First-principles data

DFT (r2SCAN) gives monoclinic Y2PdGa2 (C2/m) an elastic constant C11 of 129 GPa, an elastic constant C12 of 66.0 GPa, an elastic constant C13 of 59.5 GPa, an elastic constant C22 of 137 GPa, an elastic constant C23 of 69.0 GPa and an elastic constant C33 of 126 GPa.

DFT (r2SCAN) predicts that γ-copper molybdate has an elastic constant C44 of 56.4 GPa, an elastic constant C55 of 45.2 GPa, an elastic constant C66 of 33.9 GPa, an elastic constant C14 of 32.2 GPa, an elastic constant C15 of 1.3 GPa and an elastic constant C16 of -1.0 GPa.

DFT (r2SCAN) predicts that Ca6InN5 (P63/mcm) (remark: elastically unstable) has an elastic constant C11 of 113 GPa, an elastic constant C12 of 74.5 GPa, an elastic constant C13 of 22.7 GPa, an elastic constant C33 of 148 GPa and an elastic constant C44 of -16.3 GPa.

DFT (r2SCAN) gives Ca2CuIrO6 (P-1) an elastic constant C24 of 1.8 GPa, an elastic constant C25 of 6.2 GPa, an elastic constant C26 of -0.3 GPa, an elastic constant C34 of -19.6 GPa, an elastic constant C35 of 3.3 GPa and an elastic constant C36 of -0.5 GPa.

DFT (r2SCAN) gives BaC2O4·H2O (C2/m) an elastic constant C11 of 76.1 GPa, an elastic constant C12 of 25.1 GPa, an elastic constant C13 of 31.6 GPa, an elastic constant C22 of 129 GPa, an elastic constant C23 of 23.5 GPa and an elastic constant C33 of 65.9 GPa.

DFT (r2SCAN) gives monoclinic YCuS2 (P2/m) an elastic constant C44 of 46.9 GPa, an elastic constant C55 of 24.1 GPa, an elastic constant C66 of 26.7 GPa, an elastic constant C15 of 10.6 GPa, an elastic constant C25 of 11.6 GPa and an elastic constant C35 of 0.0 GPa.

r²SCAN+rVV10 predicts that trigonal Mg2Al2Se4S (P-3m1) has an elastic constant C11 of 105 GPa, an elastic constant C12 of 36.9 GPa, an elastic constant C13 of 14.5 GPa, an elastic constant C33 of 54.8 GPa, an elastic constant C44 of 13.1 GPa and an elastic constant C14 of 2.4 GPa.

r²SCAN+U predicts that monoclinic BiVO3 (P21/c) has an elastic constant C46 of -0.3 GPa.

DFT (r2SCAN) predicts that cubic Ta2MnRu (Fm-3m) has an elastic constant C11 of 419 GPa, an elastic constant C12 of 186 GPa and an elastic constant C44 of 97.8 GPa.

DFT (r2SCAN) predicts that HfRhPd2 (P4/mmm) has an elastic constant C11 of 302 GPa, an elastic constant C12 of 175 GPa, an elastic constant C13 of 155 GPa, an elastic constant C33 of 306 GPa, an elastic constant C44 of 116 GPa and an elastic constant C66 of 122 GPa.

DFT (r2SCAN) predicts that trigonal Mg6Rh2Pt (P-3m1) has an elastic constant C11 of 164 GPa, an elastic constant C12 of 66.5 GPa, an elastic constant C13 of 39.6 GPa, an elastic constant C33 of 156 GPa, an elastic constant C44 of 40.4 GPa and an elastic constant C14 of -16.5 GPa.

DFT (r2SCAN) gives hexagonal MgPtAl (P-62m) an elastic constant C11 of 157 GPa, an elastic constant C12 of 97.1 GPa, an elastic constant C13 of 104 GPa, an elastic constant C33 of 152 GPa and an elastic constant C44 of 59.5 GPa.

r²SCAN+U predicts that monoclinic K2MnP2O7 (P21/c) has an elastic constant C44 of 24.6 GPa, an elastic constant C55 of 23.8 GPa, an elastic constant C66 of 36.1 GPa, an elastic constant C15 of -0.9 GPa, an elastic constant C25 of -4.8 GPa and an elastic constant C35 of -3.2 GPa.

DFT (r2SCAN) gives orthorhombic Cu2SiSe3 (Cmc21) an elastic constant C11 of 118 GPa, an elastic constant C12 of 53.0 GPa, an elastic constant C13 of 40.7 GPa, an elastic constant C22 of 116 GPa, an elastic constant C23 of 41.7 GPa and an elastic constant C33 of 141 GPa.

DFT (r2SCAN) gives NaSr4Sb3O12 (P21/c) an elastic constant C46 of 2.2 GPa.

DFT (r2SCAN) gives Nb3V2W2 (C2/m) an elastic constant C46 of 4.2 GPa.

DFT (r2SCAN) gives Gd3ScO6 (R-3) an elastic constant C11 of 252 GPa, an elastic constant C12 of 95.9 GPa, an elastic constant C13 of 117 GPa, an elastic constant C33 of 192 GPa, an elastic constant C44 of 58.5 GPa and an elastic constant C14 of -3.1 GPa.

r²SCAN+U gives triclinic Fe3TiO6 (P1) an elastic constant C45 of -1.4 GPa, an elastic constant C46 of -2.2 GPa and an elastic constant C56 of 9.3 GPa.

DFT (r2SCAN) predicts that monoclinic Sr9Cu2Zn4O14 (C2/m) has an elastic constant C44 of 49.1 GPa, an elastic constant C55 of 42.6 GPa, an elastic constant C66 of 35.3 GPa, an elastic constant C15 of 3.4 GPa, an elastic constant C25 of -1.5 GPa and an elastic constant C35 of -0.6 GPa.

DFT (r2SCAN) predicts that Tl2Re3S6 (C2/c) has an elastic constant C11 of 77.3 GPa, an elastic constant C12 of 25.8 GPa, an elastic constant C13 of 21.8 GPa, an elastic constant C22 of 62.8 GPa, an elastic constant C23 of 34.3 GPa and an elastic constant C33 of 79.8 GPa.

r²SCAN+rVV10 gives TiNb2Te6 (C2/m) an elastic constant C11 of 34.2 GPa, an elastic constant C12 of 17.7 GPa, an elastic constant C13 of 15.3 GPa, an elastic constant C22 of 91.5 GPa, an elastic constant C23 of 12.3 GPa and an elastic constant C33 of 83.3 GPa.

DFT (r2SCAN) gives trigonal Zr3TiAs2P2 (P3m1) an elastic constant C11 of 211 GPa, an elastic constant C12 of 86.7 GPa, an elastic constant C13 of 94.5 GPa, an elastic constant C33 of 244 GPa, an elastic constant C44 of 123 GPa and an elastic constant C14 of 3.8 GPa.

DFT (r2SCAN) gives orthorhombic Tl2P2S6 (Immm) an elastic constant C11 of 34.9 GPa, an elastic constant C12 of 6.3 GPa, an elastic constant C13 of 7.9 GPa, an elastic constant C22 of 21.1 GPa, an elastic constant C23 of 11.7 GPa and an elastic constant C33 of 41.7 GPa.

r²SCAN+rVV10 gives Nb2SiTe4 (P2/m) an elastic constant C46 of 3.2 GPa.

r²SCAN+rVV10 predicts that triclinic C18H20CoN4O6 (P-1) has an elastic constant C45 of -2.2 GPa, an elastic constant C46 of -1.0 GPa and an elastic constant C56 of 2.6 GPa.

DFT (r2SCAN) predicts that orthorhombic Y3RuPt2In2Sn (Amm2) has an elastic constant C44 of 44.6 GPa, an elastic constant C55 of 52.8 GPa and an elastic constant C66 of 52.6 GPa.

r²SCAN+U predicts that orthorhombic KFeF3 (potassium iron(II) fluoride) (Cmmm) has an elastic constant C11 of 127 GPa, an elastic constant C12 of 66.2 GPa, an elastic constant C13 of 41.1 GPa, an elastic constant C22 of 133 GPa, an elastic constant C23 of 43.2 GPa and an elastic constant C33 of 140 GPa.

r²SCAN+U predicts that orthorhombic MnCr2NbO8 (Cmmm) has an elastic constant C11 of 492 GPa, an elastic constant C12 of 15.7 GPa, an elastic constant C13 of 145 GPa, an elastic constant C22 of 436 GPa, an elastic constant C23 of 160 GPa and an elastic constant C33 of 478 GPa.

DFT (r2SCAN) predicts that tetragonal Pd8Si (I4/mmm) (remark: elastically unstable) has an elastic constant C11 of 272 GPa, an elastic constant C12 of 124 GPa, an elastic constant C13 of 180 GPa, an elastic constant C33 of 205 GPa, an elastic constant C44 of 63.2 GPa and an elastic constant C66 of -5.2 GPa.

DFT (r2SCAN) gives tetragonal SrIrCuSi2 (I-4m2) an elastic constant C11 of 199 GPa, an elastic constant C12 of 60.5 GPa, an elastic constant C13 of 66.5 GPa, an elastic constant C33 of 114 GPa, an elastic constant C44 of 77.0 GPa and an elastic constant C66 of 32.4 GPa.

r²SCAN+rVV10 predicts that monoclinic C8H7KO2Se (P21/c) has an elastic constant C11 of 35.8 GPa, an elastic constant C12 of 8.4 GPa, an elastic constant C13 of 8.7 GPa, an elastic constant C22 of 20.6 GPa, an elastic constant C23 of 9.2 GPa and an elastic constant C33 of 20.4 GPa.

DFT (r2SCAN) predicts that orthorhombic Ca3Ni3Cu (Cmcm) has an elastic constant C11 of 108 GPa, an elastic constant C12 of 41.4 GPa, an elastic constant C13 of 48.9 GPa, an elastic constant C22 of 87.9 GPa, an elastic constant C23 of 46.6 GPa and an elastic constant C33 of 103 GPa.